Within B3LYP, CaSiO3 in Cmcm is found to have a bulk elastic modulus of 200 GPa. When CaSiO3 (perovskite, Pm-3m) is measured, the bulk modulus is 246 GPa (from high-pressure compression data, K0' = 4, not quenchable).
monoclinic Ba2PtAs2 in No. 12 was studied in PET-OMat-S (machine-learned potential), where its bulk elastic modulus equals 47 GPa.
cubic HfV3 in No. 225 was studied in GGA-PBEsol, where its bulk elastic modulus equals 161 GPa.
Within MACE-MPA-0 (machine-learned potential), tetragonal Zr6PtPd in No. 139 is found to have a bulk elastic modulus of 128 GPa.
Ti4GeN3 in P63/mmc was studied in MACE-MPA-0 (machine-learned potential), where its bulk elastic modulus equals 215 GPa.
monoclinic Ba4AgAuO4F2 in No. 12 was studied in SevenNet-0+D3(BJ) (machine-learned potential), where its bulk elastic modulus equals 47 GPa.
Within GGA-PBEsol, tetragonal Mg3TiNi4 in No. 123 is found to have a bulk elastic modulus of 105 GPa.
Within MACE-MPA-0 (machine-learned potential), tetragonal Zr3Fe2Au in No. 123 is found to have a bulk elastic modulus of 134 GPa.
hexagonal Nb4InC2Se in No. 187 was studied in PET-OMAD-S (machine-learned potential), where its bulk elastic modulus equals 159 GPa.
Within r²SCAN, orthorhombic Ta2Mo4RuIr in No. 47 is found to have a bulk elastic modulus of 275 GPa.
Cu2HfS3 in P21/m was studied in SevenNet-l3i5 (machine-learned potential), where its bulk elastic modulus equals 49 GPa.
rhombohedral Sc8CS4 in No. 166 was studied in MACE-MPA-0 (machine-learned potential), where its bulk elastic modulus equals 72 GPa.